DFT results

Q: What does HSE06 ΔSCF on r2SCAN+rVV10 geometries give for a C atom (in C5H9N2, which has no bond to the surface; bonded to H, C and N; one of 2 alike) of reacted 1,3-dimethylimidazol-2-ylidene (turned into C5H9N2 (with H from the slab, with no bond to the surface)) on 4H-SiC(0001), with one OH on each top Si atom (coverage 1.02 per nm²) (remark: not checked against measurements; an idealized termination; other products may be lower)?
A: The core-level C 1s binding-energy shift (relative to C bonded to H, C and N in gaseous IMe) is 1.62 eV.

Task: estimate the r2SCAN ΔSCF on r2SCAN+rVV10 geometries result for a C atom (in C2H6Si; bonded to 3 H and Si) of the adsorbed product of the step SiMe3* → SiMe2* + Me* (earlier: SiMe3(NMe2) dissociates at its bond to NMe2) on adsorbate-free Mo(110) (coverage 0.89 per nm²) (remark: not checked against measurements; the product may have lower forms).
Answer: C 1s BE shift from C attached to 3 H and one Si in TMSDMA vapor, after addition of the adsorbate-free substrate's work function -1.13 eV, C 1s XPS binding energy shift due to initial-state effects, relative to C attached to 3 H and Si in N-(trimethylsilyl)dimethylamine (TMSDMA) vapor, with the surface's pre-adsorption work function added 1.18 eV and final-state contribution to the C 1s core-level shift relative to C bonded to 3 H and Si in gas-phase SiMe3(NMe2) (work function of the adsorbate-free surface added) -2.31 eV

Q: What does PBEsol ΔSCF on r2SCAN+rVV10 geometries give for a C atom (bonded to 3 H and O; one of 4 alike) of intact adsorbed Hf(OMe)4 on hydroxylated m-HfO2(-111) slab with 2.3 singly coordinated and 2.3 bridge-bonded OH groups per nm² of surface (coverage 0.76 per nm²) (remark: not checked against measurements; a bond of the surface opens)?
A: The C 1s core-level shift vs. C bonded to 3 H and O in gaseous hafnium tetramethoxide is -0.86 eV.

Q: What does r2SCAN ΔSCF on r2SCAN+rVV10 geometries give for a C atom (bonded to 3 H and O; one of 3 alike) of intact adsorbed Al(OMe)3 on α-cristobalite SiO2 (101) with silanol number αOH = 4.9 nm⁻² (single silanols) (coverage 0.61 per nm²) (remark: not checked against measurements)?
A: The core-level C 1s binding-energy shift (relative to C bonded to 3 H and O in gaseous Al(OMe)3) is -0.39 eV, the initial-state part of the C 1s shift (relative to C bonded to 3 H and O in gaseous Al(OMe)3) is 0.22 eV and the final-state (screening) part of the C 1s shift (relative to C bonded to 3 H and O in gaseous Al(OMe)3) is -0.61 eV.